Relaxed structures from a DFT study of Be on Ga's site in Ga2O3 (C2/m); at a 4-fold site of Ga

They can include metastable forms, forms that only their symmetry keeps from distorting, and reference structures, such as a clean host or a free molecule. Many lattices were held, and may come from another functional. Learned potentials proposed many of the starting structures, and made any amorphous part.

A supercell with the defect (1 Be, 31 Ga and 48 O atoms, charge -1), relaxed in r2SCAN:
80
Lattice="-7.5171 -1.5199 5.6388 -6.1283 7.5996 -0.0022 -4.7395 -7.5996 -5.6432" pbc="T T T"
O -8.848 -3.046 -5.288
Ga -6.951 -6.077 -4.597
Ga -6.948 -3.031 -4.608
O -5.041 -6.075 -4.276
O -11.169 -1.52 -4.272
Ga -4.051 -4.552 -3.988
Ga -10.166 -3.033 -3.966
Ga -10.181 0.003 -3.985
O -7.3 -7.597 -3.419
O -7.295 -4.548 -3.431
O -7.304 -1.516 -3.431
O -9.693 -6.091 -2.205
O -9.695 -3.043 -2.197
O -3.588 -1.493 -2.201
O -9.71 -0.018 -2.22
O -9.713 3.072 -2.224
Ga -6.811 -4.527 -1.65
Ga -12.97 -3.055 -1.675
Ga -6.808 -1.406 -1.657
Be -6.751 1.523 -1.682
Ga -6.798 4.457 -1.652
Ga -12.945 0.02 -1.638
O -11.962 -4.579 -1.379
O -5.843 -2.978 -1.377
O -11.971 -1.529 -1.384
O -5.883 0.152 -1.395
O -11.932 1.542 -1.387
O -5.882 2.895 -1.393
Ga -3.991 0.03 -1.053
Ga -9.965 1.526 -1.081
Ga -10.051 -7.604 -1.033
Ga -10.038 -4.571 -1.039
Ga -3.932 -3.023 -1.05
Ga -10.058 -1.52 -1.041
O -14.3 -3.051 -0.358
O -8.159 -1.517 -0.363
O -8.092 1.522 -0.43
O -8.162 4.565 -0.368
O -8.157 -4.555 -0.348
O -14.289 0.004 -0.324
O -2.048 -0.009 -0.35
O -10.216 -0.002 0.34
O -10.21 3.046 0.332
O -10.212 -6.092 0.369
O -10.219 -3.047 0.355
O -16.345 -1.51 0.369
O -4.104 -1.509 0.356
O -4.086 1.521 0.368
Ga -8.319 -3.049 1.042
Ga -8.305 0.023 0.977
Ga -8.3 3.011 0.969
Ga -8.342 6.079 1.042
Ga -14.471 -1.467 1.141
Ga -14.464 1.474 1.145
O -12.554 -4.549 1.362
O -6.408 -3.052 1.378
O -12.539 -1.514 1.357
O -6.411 -0.012 1.389
O -12.533 1.52 1.363
O -6.411 3.047 1.388
Ga -11.555 -3.033 1.659
Ga -5.424 -1.53 1.679
Ga -11.54 0.002 1.67
Ga -5.434 1.517 1.657
Ga -11.527 3.031 1.652
O -8.689 -4.559 2.217
O -8.672 -1.519 2.183
O -8.679 1.519 2.176
O -8.69 4.54 2.185
O -14.753 0.003 2.349
O -11.022 0 3.43
O -11.099 3.021 3.439
O -11.075 6.071 3.45
Ga -8.236 -1.557 3.968
Ga -8.236 1.5 3.961
O -7.231 -0.024 4.265
O -13.357 4.517 4.263
Ga -11.506 1.494 4.581
Ga -11.441 4.549 4.605
O -9.566 1.52 5.281

A supercell with the defect (1 Be, 31 Ga and 48 O atoms, charge -1), relaxed in HSE06:
80
Lattice="-7.5171 -1.5199 5.6388 -6.1283 7.5996 -0.0022 -4.7395 -7.5996 -5.6432" pbc="T T T"
O -8.846 -3.046 -5.279
Ga -6.947 -6.076 -4.598
Ga -6.944 -3.031 -4.61
O -5.035 -6.074 -4.278
O -11.162 -1.519 -4.276
Ga -4.055 -4.551 -3.989
Ga -10.172 -3.032 -3.97
Ga -10.185 0.004 -3.987
O -7.277 -7.596 -3.419
O -7.273 -4.547 -3.432
O -7.281 -1.515 -3.431
O -9.716 -6.09 -2.207
O -9.72 -3.04 -2.199
O -3.612 -1.494 -2.203
O -9.733 -0.015 -2.22
O -9.736 3.072 -2.223
Ga -6.807 -4.526 -1.65
Ga -12.964 -3.054 -1.674
Ga -6.805 -1.407 -1.656
Be -6.746 1.523 -1.679
Ga -6.796 4.456 -1.65
Ga -12.94 0.022 -1.637
O -11.967 -4.577 -1.375
O -5.848 -2.978 -1.371
O -11.977 -1.527 -1.379
O -5.887 0.147 -1.392
O -11.94 1.543 -1.381
O -5.884 2.898 -1.389
Ga -3.994 0.031 -1.057
Ga -9.965 1.528 -1.081
Ga -10.052 -7.605 -1.034
Ga -10.041 -4.569 -1.042
Ga -3.935 -3.022 -1.049
Ga -10.061 -1.518 -1.042
O -8.161 -4.548 -0.361
O -14.302 -3.058 -0.371
O -8.162 -1.514 -0.372
O -2.048 -0.01 -0.36
O -8.098 1.523 -0.431
O -8.165 4.562 -0.376
O -14.291 0.004 -0.333
O -10.209 3.047 0.345
O -10.21 -6.091 0.379
O -10.218 -3.046 0.364
O -16.341 -1.509 0.38
O -4.101 -1.51 0.366
O -10.214 -0.004 0.35
O -4.083 1.52 0.374
Ga -8.317 -3.05 1.043
Ga -8.301 0.022 0.979
Ga -8.297 3.01 0.973
Ga -8.338 6.081 1.042
Ga -14.469 -1.466 1.147
Ga -14.463 1.472 1.148
O -12.548 -4.549 1.358
O -6.403 -3.051 1.375
O -12.536 -1.514 1.356
O -6.404 -0.012 1.385
O -12.53 1.518 1.36
O -6.405 3.047 1.383
Ga -11.537 3.03 1.65
Ga -11.561 -3.033 1.657
Ga -5.428 -1.53 1.676
Ga -11.546 0.001 1.666
Ga -5.438 1.517 1.653
O -8.666 -4.562 2.217
O -8.649 -1.523 2.185
O -8.655 1.516 2.18
O -8.665 4.543 2.187
O -14.739 0.003 2.347
O -11.042 0 3.426
O -11.123 3.02 3.436
O -11.098 6.07 3.448
Ga -8.229 -1.558 3.97
Ga -8.228 1.5 3.964
O -7.236 -0.025 4.27
O -13.362 4.515 4.268
Ga -11.508 1.492 4.578
Ga -11.443 4.546 4.602
O -9.565 1.518 5.272

A supercell with the defect (1 Be, 31 Ga and 48 O atoms, charge -1), relaxed in PBEsol:
80
Lattice="-7.5171 -1.5199 5.6388 -6.1283 7.5996 -0.0022 -4.7395 -7.5996 -5.6432" pbc="T T T"
O -8.848 -3.045 -5.288
Ga -6.95 -6.076 -4.597
Ga -6.947 -3.03 -4.606
O -5.039 -6.075 -4.276
O -11.166 -1.521 -4.271
Ga -4.052 -4.552 -3.986
Ga -10.166 -3.033 -3.965
Ga -10.182 0.003 -3.984
O -7.305 -7.597 -3.421
O -7.301 -4.548 -3.432
O -7.309 -1.515 -3.431
O -9.687 -6.09 -2.203
O -9.69 -3.043 -2.196
O -3.584 -1.494 -2.201
O -9.704 -0.018 -2.22
O -9.707 3.071 -2.223
Ga -6.811 -4.528 -1.652
Ga -12.971 -3.054 -1.678
Ga -6.806 -1.408 -1.659
Be -6.76 1.524 -1.676
Ga -6.795 4.458 -1.653
Ga -12.946 0.02 -1.64
O -11.966 -4.578 -1.38
O -5.845 -2.98 -1.377
O -11.973 -1.528 -1.386
O -5.888 0.151 -1.396
O -11.935 1.541 -1.388
O -5.884 2.895 -1.393
Ga -3.933 -3.024 -1.053
Ga -3.996 0.03 -1.058
Ga -9.966 1.526 -1.082
Ga -10.052 -7.604 -1.035
Ga -10.042 -4.571 -1.04
Ga -10.059 -1.52 -1.044
O -14.299 -3.049 -0.357
O -8.158 -1.517 -0.363
O -2.048 -0.009 -0.351
O -8.088 1.522 -0.432
O -8.161 4.564 -0.367
O -8.157 -4.556 -0.347
O -14.289 0.005 -0.323
O -10.216 -0.002 0.339
O -10.21 3.045 0.332
O -10.214 -6.091 0.369
O -10.219 -3.048 0.354
O -16.345 -1.51 0.369
O -4.105 -1.51 0.354
O -4.087 1.52 0.367
Ga -8.317 -3.05 1.045
Ga -8.302 0.022 0.979
Ga -8.298 3.011 0.973
Ga -8.341 6.08 1.043
Ga -14.47 -1.466 1.146
Ga -14.463 1.474 1.148
O -12.552 -4.549 1.362
O -6.404 -3.051 1.38
O -12.536 -1.513 1.357
O -6.408 -0.011 1.391
O -12.529 1.521 1.362
O -6.409 3.046 1.39
Ga -11.556 -3.033 1.66
Ga -5.422 -1.53 1.68
Ga -11.54 0.002 1.671
Ga -5.433 1.517 1.66
Ga -11.527 3.031 1.654
O -8.694 -4.56 2.218
O -8.677 -1.52 2.182
O -8.684 1.517 2.175
O -8.697 4.541 2.184
O -14.756 0.004 2.35
O -11.015 0 3.43
O -11.093 3.022 3.439
O -11.068 6.072 3.45
Ga -8.236 -1.557 3.966
Ga -8.236 1.5 3.959
O -7.234 -0.024 4.264
O -13.358 4.518 4.262
Ga -11.509 1.494 4.578
Ga -11.441 4.55 4.603
O -9.566 1.519 5.281

A supercell with the defect (1 Be, 31 Ga and 48 O atoms, charge -1), relaxed in RPBE:
80
Lattice="-7.5171 -1.5199 5.6388 -6.1283 7.5996 -0.0022 -4.7395 -7.5996 -5.6432" pbc="T T T"
O -8.86 -3.047 -5.301
Ga -6.962 -6.077 -4.587
Ga -6.957 -3.031 -4.598
O -5.05 -6.075 -4.264
O -11.177 -1.523 -4.26
Ga -4.051 -4.552 -3.988
Ga -10.16 -3.033 -3.961
Ga -10.181 0.001 -3.985
O -7.354 -7.598 -3.41
O -7.349 -4.548 -3.423
O -7.359 -1.518 -3.423
O -9.64 -6.091 -2.209
O -9.64 -3.046 -2.202
O -3.536 -1.49 -2.208
O -9.655 -0.023 -2.231
O -9.658 3.074 -2.236
Ga -6.816 -4.528 -1.651
Ga -12.981 -3.055 -1.679
Ga -6.809 -1.402 -1.661
Be -6.772 1.524 -1.669
Ga -6.797 4.453 -1.653
Ga -12.951 0.022 -1.636
O -11.96 -4.58 -1.393
O -5.837 -2.978 -1.391
O -11.966 -1.53 -1.402
O -5.885 0.161 -1.408
O -11.922 1.542 -1.404
O -5.882 2.886 -1.403
Ga -3.923 -3.023 -1.064
Ga -10.05 -1.523 -1.053
Ga -3.991 0.031 -1.065
Ga -9.948 1.524 -1.099
Ga -10.044 -7.604 -1.041
Ga -10.033 -4.574 -1.046
O -8.147 -1.522 -0.352
O -8.063 1.521 -0.441
O -8.152 4.568 -0.357
O -8.146 -4.564 -0.33
O -14.29 -3.042 -0.34
O -14.28 0.006 -0.306
O -2.041 -0.009 -0.337
O -10.228 -3.049 0.341
O -4.117 -1.507 0.341
O -10.222 0.002 0.323
O -10.215 3.042 0.314
O -10.223 -6.093 0.359
O -16.356 -1.509 0.358
O -4.097 1.521 0.358
Ga -8.309 0.022 0.981
Ga -8.304 3.012 0.973
Ga -8.325 -3.051 1.053
Ga -8.354 6.08 1.053
Ga -14.481 -1.465 1.159
Ga -14.473 1.473 1.164
O -12.561 -4.547 1.374
O -6.409 -3.053 1.393
O -12.541 -1.512 1.365
O -6.417 -0.012 1.406
O -12.534 1.523 1.373
O -6.418 3.047 1.406
Ga -11.549 -3.032 1.661
Ga -5.416 -1.53 1.684
Ga -11.531 0.004 1.673
Ga -5.429 1.517 1.663
Ga -11.513 3.031 1.654
O -8.743 -4.556 2.228
O -8.725 -1.519 2.186
O -8.731 1.519 2.173
O -8.749 4.538 2.19
O -14.796 0.004 2.373
O -10.967 0.002 3.425
O -11.043 3.022 3.434
O -11.018 6.073 3.444
Ga -8.247 -1.559 3.964
Ga -8.246 1.498 3.953
O -13.35 4.518 4.25
O -7.229 -0.025 4.251
Ga -11.504 1.495 4.571
Ga -11.432 4.553 4.596
O -9.558 1.521 5.292
